First-principles data

NiPdGe2 (space group P21/m), (010) face, 5.3-Å-thick slab / DFT (PBE) / mean NN distance: 2.372 Å / film thickness (nucleus to nucleus): 3.471 Å / minimum nearest-neighbour distance: 2.307 Å
CuNi (space group P-6m2), (11-20) face, 7.4-Å-thick slab / DFT (PBEsol) / mean NN distance: 2.382 Å / film thickness (nucleus to nucleus): 6.124 Å / minimum nearest-neighbour distance: 2.323 Å
SiGeO4 (space group P21), (100) face, 4.3-Å-thick slab / r2SCAN meta-GGA / mean NN distance: 1.641 Å / film thickness (nucleus to nucleus): 2.451 Å / minimum nearest-neighbour distance: 1.605 Å
NiPdGeSi (space group Pmn21), (100) face, 8.4-Å-thick slab / DFT (PBE) / mean NN distance: 2.355 Å / film thickness (nucleus to nucleus): 6.841 Å / minimum nearest-neighbour distance: 2.223 Å
LiBeP (space group P4/nmm), (100) surface, 7.2 Å film / DFT (PBE) / mean NN distance: 2.258 Å / film thickness (nucleus to nucleus): 5.443 Å / minimum nearest-neighbour distance: 2.087 Å
Ti2Hf2CN (space group Cmmm), (010) face, 15.3-Å-thick slab / DFT (PBE) / mean NN distance: 2.155 Å / film thickness (nucleus to nucleus): 14.40 Å / minimum nearest-neighbour distance: 2.109 Å
NiPtSe2 (space group R3m), 2D slab, 2-layer / PBE+D3(BJ) / mean NN distance: 2.373 Å / out-of-plane distance between the outermost atoms: 9.815 Å / mean layer spacing: 6.142 Å
RbInS2 (space group I-42d), (110) surface, 5.2 Å film / DFT (PBEsol) / mean NN distance: 2.666 Å / film thickness (nucleus to nucleus): 3.793 Å / minimum nearest-neighbour distance: 2.469 Å
Co2FeAl (space group Fm-3m), (110) surface, 6.0 Å film / DFT (PBEsol) / mean NN distance: 2.393 Å / film thickness (nucleus to nucleus): 4.232 Å / minimum nearest-neighbour distance: 2.372 Å
NiRuGe2 (space group Pmc21), (010) face, 12.3-Å-thick slab / DFT (PBEsol) / mean NN distance: 2.372 Å / film thickness (nucleus to nucleus): 11.28 Å / minimum nearest-neighbour distance: 2.338 Å
Ge2PbC3 (space group P3m1), 2D slab, 2-layer / rev-vdW-DF2 / mean NN distance: 1.962 Å / out-of-plane distance between the outermost atoms: 18.79 Å / mean layer spacing: 11.16 Å
Zn5S2Se2Te (space group R3m), (11-20) face, 6.0-Å-thick slab / DFT (PBEsol) / mean NN distance: 2.351 Å / film thickness (nucleus to nucleus): 4.779 Å / minimum nearest-neighbour distance: 2.244 Å